Crystal, Symmetry, System, Functional, Remark, Result
Na3Sr3AsSb2, No. 189, 1.5 GPa, DFT-r2SCAN, -, relative change in volume ΔV/V_0 -4.071 %
Y2SiTe, I41/amd, -, DFT (LDA), -, formation energy per atom -1.14 eV atom⁻¹
CsSrCO3F, No. 187, -, DFT-HSE06, -, volume per atom 17.9 Å3/atom
WPtCu, No. 129, -, PET-OMat-S (machine-learned potential), -, volume per atom 14.5 Å3/atom
Ba3SrO8, Immm, -, DFT-PBEsol, doubtful: the cell and its end members may not have kept one structure, BaO2–SrO2 mixing energy (I4/mmm endmembers as reference) 12.01 meV per atom
B3 magnesium selenide, -, 1.5 GPa, DFT (LDA), without LO-TO splitting, ω_max(Γ) 291 cm-1
BeZn3S2TeSe, No. 38, -, DFT-HSE06, doubtful: it includes the strain energy of another functional's geometry, BeZn3S2Se2–BeZn3S2Te2 mixing energy (Amm2 endmembers as reference) -14.53 meV per atom
Hf3Sn, Pm-3m, -, SevenNet-l3i5 (machine-learned potential), -, lowest ω_opt(Γ) (< 0 if imaginary) 73.89 cm-1
TiVGaAl, No. 47, -, DFT-PBEsol, -, polycrystalline shear wave velocity 3.485 km s⁻¹; θ_D from the mean sound velocity 475.1 K
TiCuZnGa, No. 47, -, PET-OMat-S (machine-learned potential), -, bulk elastic modulus 113 GPa
Ti3Au, P4/mmm, -, DFT-PBEsol, -, elastic constant C13 128.4 GPa; elastic constant C33 154.7 GPa; elastic constant C44 91.99 GPa; ν_VRH 0.341; aggregate compressional wave velocity V_P 4.841 km s⁻¹; polycrystalline shear wave velocity 2.377 km s⁻¹
K5AuO2Te, No. 123, -, DFT-PBEsol, -, theoretical band gap 1.40 eV
YSb (yttrium monoantimonide), No. 194, -, TM, doubtful, D(E) averaged from about 0.2 eV below to about 0.2 eV above E_F 0.286 states/eV per atom; average band velocity magnitude at E_F 4.769 10⁵ m/s
Lu6WS12, R-3, -, r²SCAN+SOC, doubtful, electron effective mass m* 0.95 mₑ
K3Rh3Te5Se, No. 8, -, DFT-PBEsol, -, hole effective mass (harmonic mean over directions) 0.568 mₑ; Voigt–Reuss–Hill shear modulus 23.97 GPa; E_VRH 61.24 GPa; Γ-point frequency of the computational cell's topmost phonon branch 208.0 cm-1; KRhSe2–KRhTe2 mixing energy (R-3m endmembers as reference) 10.01 meV per atom; ν_VRH 0.277
Au2Ga2Sn, P-3m1, -, DFT-r2SCAN, -, length of lattice vector a 4.282 Å; c lattice constant 6.596 Å; calculated density 10.34 g/cc; mean nearest-neighbour (NN) spacing 2.667 Å
LaLuCu2O2Se2, No. 99, "under uniaxial strain of -2.4% in the [100] direction, other dimensions fixed", DFT-r2SCAN, -, ΔE vs. the undeformed cell 5.689 meV per atom; applied uniaxial stress (σ > 0 for tension) -4.558 GPa
K2HfCl2I4, No. 12, -, PET-OMat-S+D3(BJ) (machine-learned potential), without LO-TO splitting, ω_max(Γ) 297 cm-1
In2Ga4PBi5, No. 156, -, DFT-HSE06, -, theoretical band gap 0.22 eV
RbSc2Cl7, Cmmm, -3% biaxial strain in the (001) plane, DD-PBE0, -, theoretical band gap 4.89 eV
EuAgSeF, No. 129, "under uniaxial strain of +3% in the [110] direction, other dimensions fixed", SOGGA, -, D(E) averaged from about 0.2 eV below to about 0.2 eV above E_F 2.661 states/eV per atom; spin polarisation of the electronic states near the Fermi level 98.63 %; highest spin moment of any atom 6.593 Bohr magnetons; ΔE vs. the undeformed cell 5.169 meV per atom; applied uniaxial stress (σ > 0 for tension) 3.103 GPa
dolomite-type BaB2SnO6, -, -, DFT-r2SCAN, -, calculated density 4.803 g/cc; mean nearest-neighbour (NN) spacing 1.578 Å; length of lattice vector a 5.040 Å; c lattice constant 17.62 Å
HfIr, No. 123, -, PET-MAD-S 1.6 (machine-learned potential), -, lowest ω_opt(Γ) (< 0 if imaginary) 109.1 cm-1
HgZn3STe3, No. 160, -, DFT-PBEsol, -, formation energy per atom -0.36 eV atom⁻¹